DFT results

formula & case & method & dissolution energy of hydrogen (reference: 0.5 H$_{2}$ gas, negative means exothermic) [eV] \\
\hline
subsurface interstitial H under the Cu(111) surface & 2.0 H atoms/nm², most stable site 2.15 to 4.3 Å deep & BEEF-vdW on rescaled rev-vdW-DF2 geometries & 0.67 \\